DFT results

Task: estimate the harmonic transition-state theory on optB88-vdW//rev-vdW-DF2 result for CH₃CH₂OH* → CH₃CHOH* + H* on Ru(0001) precovered with 4.9 C₂H₅/nm² (1.02 nm² cell) (remark: the same calculation in rev-vdW-DF2 missed its lab check on clean surfaces' barriers; the layer has a lower arrangement that the search missed; the barrier may be too high, as the path starts above the reactants' lowest state; the search may have missed a lower arrangement of the layer).
Answer: log10 of the forward rate constant in s⁻¹ at 200 °C 1.9, log10 of the forward rate constant in s⁻¹ at 300 °C 3.8, log10 of the forward rate constant in s⁻¹ at 400 °C 5.1, common logarithm of the rate constant of the back reaction in s⁻¹ per site, at 300 °C and unit coverages 6.6 and base-10 logarithm of the reaction probability per incident gas molecule at 300 °C, if not blocked by the layer -7.6

Q: What does harmonic transition-state theory on RPBE//rev-vdW-DF2 give for SiCl₄* → SiCl₃* + Cl* on the Si-terminated CoSi₂(111) surface with 1.3 iPr-amd/nm² preadsorbed (1.49 nm² cell, iPr-amd: N,N'-diisopropylacetamidinate) (remark: the saddle is mainly another motion than the bond's breaking; may be too fast, as any rise to the separated fragments isn't counted; the reactant is unbound in this method, so this means little)?
A: The log10 of the forward rate constant in s⁻¹ at 200 °C is -10.9, the log10 of the forward rate constant in s⁻¹ at 300 °C is -6.9 and the log10 of the forward rate constant in s⁻¹ at 400 °C is -4.0.

Q: What does harmonic transition-state theory on RPBE//rev-vdW-DF2 give for the reaction Ir(EtCp)(CO)2* + O* → Ir(CO)2* + cyclo[C(CH2CH3)(O)CHCHCHCH]* on Ir(111) (remark: an adsorbate's ring lies on the surface, and has nearly left its metal; the saddle is only one stage's, and another may be higher; a lower path, on which other bonds change too, may exist; a much lower path may exist; DFT didn't follow the whole path)?
A: The base-10 logarithm of the per-site forward rate constant in s⁻¹ at 200 °C and unit coverages is -2.3, the base-10 logarithm of the per-site forward rate constant in s⁻¹ at 300 °C and unit coverages is 0.5 and the base-10 logarithm of the per-site forward rate constant in s⁻¹ at 400 °C and unit coverages is 2.4.

Q: What does harmonic transition-state theory on r2SCAN+rVV10//rev-vdW-DF2 give for the reaction Zr(CH3O)(MeCp)2(CH3)* + H* → Zr(MeCp)2(CH3)* + CH3OH* on Al-terminated D023-ZrAl3(110) (remark: the same calculation in rev-vdW-DF2 missed its lab check on barriers; the saddle is only one stage's, and another may be higher; the barrier may be too low, as DFT didn't follow the whole path; DFT didn't follow the whole path)?
A: The base-10 logarithm of the per-site forward rate constant in s⁻¹ at 200 °C and unit coverages is -11.2, the base-10 logarithm of the per-site forward rate constant in s⁻¹ at 300 °C and unit coverages is -6.9, the base-10 logarithm of the per-site forward rate constant in s⁻¹ at 400 °C and unit coverages is -3.8 and the common logarithm of the rate constant of the back reaction in s⁻¹ per site, at 300 °C and unit coverages is 0.3.

Task: estimate the harmonic transition-state theory on RPBE//rev-vdW-DF2 result for the reaction Ti(CH3)2Cp2* + H* → Ti(CH3)Cp2* + CH4* on N/Ti-terminated TiN(100).
Answer: base-10 logarithm of the per-site forward rate constant in s⁻¹ at 200 °C and unit coverages 2.8, base-10 logarithm of the per-site forward rate constant in s⁻¹ at 300 °C and unit coverages 4.5, base-10 logarithm of the per-site forward rate constant in s⁻¹ at 400 °C and unit coverages 5.7 and common logarithm of the rate constant of the back reaction in s⁻¹ per site, at 300 °C and unit coverages -0.3

Task: estimate the harmonic transition-state theory on optB88-vdW//rev-vdW-DF2 result for Ta(CH₃O)₅(NH)* decomposition to Ta(CH₃O)₄(NH)* and CH₃O* over the N-terminated (101̄1) facet of epsilon-TaN (remark: the same calculation in rev-vdW-DF2 missed its lab check on barriers).
Answer: log10 of the forward rate constant in s⁻¹ at 200 °C 11.7, log10 of the forward rate constant in s⁻¹ at 300 °C 11.9, log10 of the forward rate constant in s⁻¹ at 400 °C 12.0 and common logarithm of the rate constant of the back reaction in s⁻¹ per site, at 300 °C and unit coverages 0.1

Task: estimate the harmonic transition-state theory on rev-vdW-DF2 result for SiH₂Br* dissociation to SiHBr* + H* over Si-terminated HfSi(210) (lattice constants b < c < a) (remark: this method missed its lab check on barriers).
Answer: log10 of the forward rate constant in s⁻¹ at 200 °C 9.6, log10 of the forward rate constant in s⁻¹ at 300 °C 10.2, log10 of the forward rate constant in s⁻¹ at 400 °C 10.6 and common logarithm of the rate constant of the back reaction in s⁻¹ per site, at 300 °C and unit coverages 10.4

Q: What does harmonic transition-state theory on r2SCAN+rVV10//rev-vdW-DF2 give for the surface reaction SiFN(CH₃)₂_ads → SiN(CH₃)₂_ads + F_ads on tetragonal MoSi₂(110) terminated by both Mo and Si atoms (remark: the same calculation in rev-vdW-DF2 missed its lab check on barriers)?
A: The log10 of the forward rate constant in s⁻¹ at 200 °C is 2.6, the log10 of the forward rate constant in s⁻¹ at 300 °C is 4.3, the log10 of the forward rate constant in s⁻¹ at 400 °C is 5.6 and the common logarithm of the rate constant of the back reaction in s⁻¹ per site, at 300 °C and unit coverages is 10.0.

Task: estimate the harmonic transition-state theory on rev-vdW-DF2 result for HCHO* → HCO* + H* on Mo(110) precovered with 4.5 N(CH₃)₂/nm² (1.12 nm² cell) (remark: this method missed its lab check on clean surfaces' barriers; the layer rearranges into a higher form than its reference, and a lower one may exist).
Answer: log10 of the forward rate constant in s⁻¹ at 200 °C 9.1, log10 of the forward rate constant in s⁻¹ at 300 °C 9.8, log10 of the forward rate constant in s⁻¹ at 400 °C 10.3 and common logarithm of the rate constant of the back reaction in s⁻¹ per site, at 300 °C and unit coverages 4.0

Task: estimate the harmonic transition-state theory on optB88-vdW//rev-vdW-DF2 result for the reaction Co(tmeda)(C2H4)Cl* → Co(tmeda)Cl* + C2H4* on Co(0001) (tmeda: tetramethylethylenediamine) (remark: the same calculation in rev-vdW-DF2 missed its lab check on barriers; a bond is so stretched that an adsorbate may be little more than its pieces; only an estimate, as no saddle converged).
Answer: log10 of the forward rate constant in s⁻¹ at 200 °C 11.0, log10 of the forward rate constant in s⁻¹ at 300 °C 11.2 and log10 of the forward rate constant in s⁻¹ at 400 °C 11.4

Task: estimate the harmonic transition-state theory on r2SCAN+rVV10//rev-vdW-DF2 result for the surface reaction COOH_ads → CO₂_ads + H_ads on C54-type TiSi₂(131) terminated by both Si and Ti atoms (axis convention a < b < c) (remark: the same calculation in rev-vdW-DF2 missed its lab check on barriers).
Answer: log10 of the forward rate constant in s⁻¹ at 200 °C 9.5, log10 of the forward rate constant in s⁻¹ at 300 °C 10.1, log10 of the forward rate constant in s⁻¹ at 400 °C 10.5 and common logarithm of the rate constant of the back reaction in s⁻¹ per site, at 300 °C and unit coverages 4.4

Q: What does harmonic transition-state theory on optB88-vdW//rev-vdW-DF2 give for surface Al(C₂H₅)₃ splitting into Al(C₂H₅)₂ and C₂H₅, all adsorbed, on Al/Ir-terminated IrAl(110) precovered with 3.9 C₂H₅ per nm² (1.02 nm² cell) (remark: the same calculation in rev-vdW-DF2 missed its lab check on clean surfaces' barriers; an adsorbed state may be short-lived; it may split as it lands; may be too fast, as any rise to the separated fragments isn't counted)?
A: The log10 of the forward rate constant in s⁻¹ at 200 °C is 8.8, the log10 of the forward rate constant in s⁻¹ at 300 °C is 9.4 and the log10 of the forward rate constant in s⁻¹ at 400 °C is 9.8.

Task: estimate the harmonic transition-state theory on r2SCAN+rVV10//rev-vdW-DF2 result for the elementary step SiF(ads) + H(ads) → HF(ads) + Si(ads) on Pt(111) (remark: the same calculation in rev-vdW-DF2 missed its lab check on barriers).
Answer: base-10 logarithm of the per-site forward rate constant in s⁻¹ at 200 °C and unit coverages -12.9, base-10 logarithm of the per-site forward rate constant in s⁻¹ at 300 °C and unit coverages -8.4, base-10 logarithm of the per-site forward rate constant in s⁻¹ at 400 °C and unit coverages -5.2 and common logarithm of the rate constant of the back reaction in s⁻¹ per site, at 300 °C and unit coverages 9.8

Task: estimate the harmonic transition-state theory on RPBE//rev-vdW-DF2 result for the reaction Rh(acac)(cod)* → Rh(CH3C(O)CHC(CH2)O)(cod)* + H* on Rh(211) precovered with 11.2 H per nm² (1.78 nm² cell, acac: acetylacetonate, cod: 1,5-cyclooctadiene) (remark: may be too fast, as any rise to the separated fragments isn't counted; the reactant is unbound in this method, so this means little).
Answer: log10 of the forward rate constant in s⁻¹ at 200 °C 10.6, log10 of the forward rate constant in s⁻¹ at 300 °C 11.0 and log10 of the forward rate constant in s⁻¹ at 400 °C 11.2

Task: estimate the harmonic transition-state theory on rev-vdW-DF2 result for the reaction RhCl2* → RhCl* + Cl* on Al/Rh-terminated RhAl(110) precovered with 4.9 I per nm² (1.01 nm² cell) (remark: this method missed its lab check on clean surfaces' barriers; the saddle has no imaginary mode on a rigid slab).
Answer: log10 of the forward rate constant in s⁻¹ at 200 °C 10.2, log10 of the forward rate constant in s⁻¹ at 300 °C 10.7, log10 of the forward rate constant in s⁻¹ at 400 °C 11.0 and common logarithm of the rate constant of the back reaction in s⁻¹ per site, at 300 °C and unit coverages 6.3

Task: estimate the harmonic transition-state theory on rev-vdW-DF2 result for the transformation of [CH₃][N]1[Si]2[N]([CH₃])[C]12[CH₃]* to cyclo[C(CH₃)(NCH₃)N(CH₃)Si]* on a Ni(111) slab (remark: this method missed its lab check on barriers; further bonds break past the saddle).
Answer: log10 of the forward rate constant in s⁻¹ at 200 °C 2.7, log10 of the forward rate constant in s⁻¹ at 300 °C 4.0 and log10 of the forward rate constant in s⁻¹ at 400 °C 5.0